DFT results

Task: estimate the r2SCAN+U+rVV10 result for Tl2Mn2Cl7 (space group C2/m).
Answer: energy above the hull (EAH) 66 meV/atom, D_calc 4.60 g/cc and energy of formation including the spin-orbit interaction -1.287 eV per atom

Q: What does r2SCAN give for UCo4Sn (space group F-43m)?
A: The D_calc is 11.2 g/cc.

Q: What does HSE06 give for Na3AgH4 (space group Pmn21)?
A: The calculated Eg is 3.55 eV.

Task: estimate the r2SCAN result for TaNi4Zn5 (space group P4/mmm).
Answer: energy width ΔE of the hyperbolic window 0.00 eV and ⟨ε2^inter⟩ (800–2500 nm) 42

Task: estimate the r2SCAN result for WCrIr6 (space group P-6m2).
Answer: d ln μ/d ln V of the magnetic moment μ 2.65 and bulk modulus 343 GPa

Task: estimate the r2SCAN result for ZrPd6Al5 (space group Cmmm).
Answer: ρ × λ (worst axis) 28.4 ×10⁻¹⁶ Ω m²

Q: What does r2SCAN shifted to the HSE06 gap give for ordered Cs0.5Na0.5GaH4 (space group R-3)?
A: The E_onset (direct absorption, α = 1/μm) is 6.44 eV, the calculated E_onset − Eg is 0.21 eV, the E_onset (direct absorption, α = 10/μm) is 6.61 eV, the direct absorption coefficient at 589 nm is 0.00 per μm and the ideal PCE at 0.5 μm absorber thickness (direct transitions only) is 0.0 %.

Task: estimate the r2SCAN with spin–orbit coupling result for Li2AgBi3Se6 (space group C2/m).
Answer: r²SCAN bandgap including SOC 0.36 eV

Q: What does r2SCAN+rVV10 give for RbAg2SbS4 (space group I-42m)?
A: The heat of formation is -0.48 eV per atom.

Q: What does r2SCAN give for CaNi3AgB (space group P6/mmm)?
A: The orbital-resolved DOS at EF for Ca 3d (eV⁻¹ per Ca atom) is 0.15, the orbital-resolved DOS at EF for Ni 3d (eV⁻¹ per Ni atom) is 0.28, the orbital-resolved DOS at EF for Ag 4d (eV⁻¹ per Ag atom) is 0.049 and the orbital-resolved DOS at EF for B 2p (eV⁻¹ per B atom) is 0.21.

Task: estimate the r2SCAN result for Sr5LaMg6 (space group Immm).
Answer: La–Mg nearest-neighbor distance 3.48 angstrom and Sr–Mg nearest-neighbor distance 3.55 angstrom

Q: What does r2SCAN give for D022 VNi3?
A: The average Bader volume per V atom is 9.1 Å^3 and the average Bader volume per Ni atom is 11.4 Å^3.

Q: What does r2SCAN give for TlWSbO6 (space group Ima2)?
A: The Tl 6s electron count per atom (filled states) is 1.9, the VBM-referenced center of mass of the occupied Tl 6s partial DOS is -2.22 eV, the Tl 6p electron count per atom (filled states) is 0.4, the VBM-referenced center of mass of the occupied Tl 6p partial DOS is -2.14 eV, the W 5d electron count per atom (filled states) is 3.1 and the VBM-referenced center of mass of the occupied W 5d partial DOS is -4.18 eV.

Task: estimate the r2SCAN+rVV10 result for YHBr2 (space group R3m).
Answer: heat of formation -1.76 eV per atom

Task: estimate the r2SCAN result for Mg10TiSnO8(BO3)4 (space group C2/m).
Answer: B–O nearest-neighbor distance 1.37 angstrom, Ti–O nearest-neighbor distance 1.89 angstrom, Mg–O nearest-neighbor distance 1.96 angstrom and Sn–O nearest-neighbor distance 2.00 angstrom

Task: estimate the r2SCAN result for Pt2AgSn (space group Fm-3m).
Answer: heat of formation -0.23 eV per atom